Computed values

Within PBEsol, neutral V_Cd (site 2 of 2) in tetragonal Cd3CaO4 [No. 123] (periodic cell with 32 atoms) is found to have a density of states within about 0.4 eV of the Fermi level of 0.428 states/eV per atom.
Within r2SCAN, monoclinic Bi2In6SbSe3 [No. 12] is found to have a density of states within about 0.4 eV of the Fermi level of 0.325 states/eV per atom and a highest zone-centre vibration of the computed cell of 157.2 cm⁻¹.
Zr_Y (14-fold site) in tetragonal BiZn2Y5 [No. 140] (substitution level 1/20) was studied in HSE06, where its density of states within about 0.4 eV of the Fermi level equals 0.645 states/eV per atom.
Within r2SCAN+rVV10, CrSb3S8 [R-3m] is found to have a density of states within about 0.4 eV of the Fermi level of 0.283 states/eV per atom, a spin polarisation near the Fermi level of -9.22 % and a largest spin moment on one atom of 2.707 μB.
orthorhombic Cd3Y [No. 71] was studied in SCAN+rVV10, where its density of states within about 0.4 eV of the Fermi level equals 0.299 states/eV per atom.
orthorhombic ordered Mg3Si0.5Ge1.5 [No. 38] was studied in LAK, where its density of states within about 0.4 eV of the Fermi level equals 0.262 states/eV per atom.
Within HSE06, Au substituting for Ag in La2PdAgGe2 [P-6m2] (25% Au) (remark: doubtful) is found to have a density of states within about 0.4 eV of the Fermi level of 0.404 states/eV per atom.
Within HSE06, neutral He_i in hexagonal BiInMg14 [No. 187] (periodic cell with 48 atoms) is found to have a density of states within about 0.4 eV of the Fermi level of 0.349 states/eV per atom.
Within r2SCAN, neutral Ge_S (site 1 of 2) in monoclinic La4GeAsS2 [No. 10] (periodic cell with 32 atoms) is found to have a density of states within about 0.4 eV of the Fermi level of 0.233 states/eV per atom.
tetragonal Ni2PdRhGe2 [No. 99] was studied in LDA, where its density of states within about 0.4 eV of the Fermi level equals 0.462 states/eV per atom.
Neutral Vac_N (site 4 of 5) in monoclinic W3V2N5 [No. 8] (periodic cell with 30 atoms) was studied in PBEsol, where its density of states within about 0.4 eV of the Fermi level equals 0.425 states/eV per atom.
Neutral V_Si (site 1 of 8) in triclinic Sn3Ge3Si8 [No. 1] (periodic cell with 42 atoms) was studied in PBEsol, where its density of states within about 0.4 eV of the Fermi level equals 0.162 states/eV per atom.